Simulation summary

[r2SCAN+U] CoHfF₆ (P1̄): elastic shear modulus = 48.6 GPa, Young's modulus E = 123 GPa
[r2SCAN+rVV10] La₂MnVO₆ (C2/m): maximum local magnetic moment = 3.91 μ_B, Js = 0.00 T, E(lowest non-FM order) − E(FM) = -1 meV per magnetic atom
[r2SCAN] Eu₄NiPt₃ (Pmm2): formation energy per atom = -0.81 eV per atom
[r2SCAN] GeV5O12 (Cmmm): magnetic moment per atom = 0.28 μ_B/atom
[r2SCAN+rVV10] Cs2PdO2 (C2/m), no spin: density = 6.44 g/cm³, cohesive energy of the solid = 3.43 eV per atom
[r2SCAN] BaRu2O5F2 (C2): density = 5.56 g/cm³, decomposition energy (negative if stable) = 87 meV per atom, cohesive energy of the solid = 4.95 eV per atom
[HSEsol] chalcostibite-type CuSbSe₂: cell volume per atom = 23.3 A^3/atom
[HSE06+D3] Li2ZrF6 (R-3): calculated min. direct gap = 8.90 eV, density = 3.37 g/cm³, decomposition energy (negative if stable) = 125 meV per atom
[HSE06] Na₂Ti₅O₈N₂ (Cm): calculated min. direct gap = 3.55 eV
[r2SCAN] EuB2O2F4 (C2): cell volume per atom = 11.4 A^3/atom
[r2SCAN+D4] VBrOF₆ (P1̄): magnetic moment per atom = 0.00 μ_B/atom
[r2SCAN] TlYb₂AsTe₄ (Cmm2): magnetic moment per atom = 0.00 μ_B/atom